Computed values

compound & symmetry & system & functional & surface energy [J/m2] \\
\hline
CsPI3 & P21/c & (10-1) surface & r²SCAN+rVV10 & 0.2 \\
Bi$_{4}$Se$_{3}$S$_{3}$ & Pmc2$_{1}$, no. 26 & (012) surface & r²SCAN+rVV10 & 0.4 \\